Computed values

At the DFT-r2SCAN level, RuRe2O6 in P42/mnm shows a magnetic moment of 0.00 μB per atom.